Calculated properties

According to r²SCAN, a neutral vacant zinc site (Va$_{Zn}$) (site 6 of 6) in MgZn$_6$S$_6$Se [#160] (42-atom cell) (remark: doubtful: the moment doesn't fit the electron count, so bands are partly filled on this k-mesh) has a total spin moment per cell of 1.75 μB and a largest on-site spin moment of 0.304 μB. At the HSE06 level, the (100) surface of KMnTe2 [I-4m2] (4.3 Å film) shows a calculated band-gap energy of 0.00 eV. According to TPSS, B$_4$PAs$_2$Sb [#8] (remark: doubtful) has an average electron effective mass of 0.29 m0. At the PBEsol level, barium indium oxide (Ba$_2$InO$_4$) [#139] shows a V/N of 16.7 A^3/atom. According to r²SCAN, the (11-20) face of Ni-Ag-Sn compound Ni$_3$Ag$_3$Sn$_2$ [#166] (10.9 Å film) has a mean density of states in a window of roughly ±0.2 eV centred on E$_F$ of 0.476 states/eV per atom. At the r²SCAN level, the (001) face of yttrium nickel germanide (YNiGe$_2$) [#63] (4.1 Å film) shows a specific surface energy of 1.23 J/m². At the HSE06 level, paramontroseite VO$_2$(100) (9.3 Å film) (remark: doubtful) shows a calculated band-gap energy of 0.28 eV. When bulk VO2 (monoclinic M1, P21/c) is measured, the optical gap is 0.6 eV (insulating phase). At the r²SCAN level, orthorhombic ReMo3S6Te2 [Pmm2, No. 25] shows a mean density of states in a window of roughly ±0.4 eV centred on E$_F$ of 0.245 states/eV per atom. According to optB88-vdW, a (001)-oriented film of W-Al compound WAl (about 12 Å thick ({100} on the underlying cubic axes), with Cu for the outermost Al) has a work function Φ of 4.91 eV. According to HSE06, a neutral Sc vacancy (3-fold site) in Sc3P2Bi [P63/mmc] (36-atom cell) has a mean density of states in a window of roughly ±0.4 eV centred on E$_F$ of 0.265 states/eV per atom. According to r²SCAN, the (010) surface of YPdGa2 [Cmcm] (5.0 Å film) has an average nearest-neighbor distance of 2.707 Å, a geometric slab thickness excluding atomic radii of 3.268 Å and a minimum interatomic distance of 2.615 Å. According to HSE06+D3(BJ), a phosphorus-for-sulfur substitution (P$_{S}$) (next to 2 Mo and 1 V) in vanadium titanium molybdenum sulfide (V$_2$TiMoS$_8$) [#25] (6.25% P) (remark: doubtful) has a total spin moment per cell of 0.620 μB and a largest on-site spin moment of 1.136 μB. According to PET-OMat-S (machine-learned potential), Hf$_2$Mo$_2$C$_3$Si [#156] has a K$_0$ of 222 GPa. At the PBEsol+DMFT level, B2 ZrCo [Pm-3m] (remark: not the ground state) shows a calculated band-gap energy of 0.00 eV. According to DSH, barium bismuth fluoride (BaBi$_2$F$_{12}$) [#2] (remark: doubtful) has a calculated widest band gap in the vicinity of the Fermi level of 8.018 eV. At the r²SCAN level, perovskite CaHfS$_3$(100) (10.4 Å film) shows an EA of 4.22 eV.